First-principles data

According to PET-OMat-S (machine-learned potential), Hg₆SeTe₅ (P3m1, #156) (strained +3.6% in shear between [11̄00] and [0001]) has an energy relative to the unstrained cell of 1.824 meV/atom and a shear stress of 0.455 GPa.

At the PET-OMat-S (machine-learned potential) level, CdZn₃S₄ (P3m1, #156) (under uniaxial strain of +2.4% in the [11̄00] direction, other dimensions fixed) shows an energy relative to the unstrained cell of 3.790 meV/atom and a uniaxial stress, positive in tension of 2.304 GPa.

According to revTPSS, InAl₃O₆ (R3, #146) (+2% isotropic strain within the (0001) plane) has an energy relative to the unstrained cell of 10.80 meV/atom and a mean in-plane stress, positive in tension of 9.302 GPa.

At the EAM (force field) level, CoPt₃Cu₃ (Imm2, #44) (+2.25% (001) biaxial strain, out-of-plane dimension fixed) shows an energy relative to the unstrained cell of 14.81 meV/atom and a mean in-plane stress, positive in tension of 7.853 GPa.

At the PET-MAD-S 1.6 (machine-learned potential) level, YBi₂O₄Cl (P4/mmm, #123) (uniaxial [001] strain of +2.25%) shows an energy relative to the unstrained cell of 1.976 meV/atom and a uniaxial stress, positive in tension of 1.689 GPa.

According to MACE-MPA-0 (machine-learned potential), SrNi₂As₂ (I4/mmm, #139) (+2.4% (001) biaxial strain, out-of-plane dimension fixed) has an energy relative to the unstrained cell of 10.34 meV/atom and a mean in-plane stress, positive in tension of 3.583 GPa.

At the DFT-LDA level, Si₆GeSn₅ (Cm, #8) (strained +6.75% in shear between [010] and [001]) shows an energy relative to the unstrained cell of 9.523 meV/atom and a shear stress of 1.715 GPa.

According to MACE-MPA-0 (machine-learned potential), GeSi₄C₄Sn (Imm2, #44) (+2% isotropic strain within the (001) plane) has an energy relative to the unstrained cell of 6.734 meV/atom and a mean in-plane stress, positive in tension of 4.000 GPa.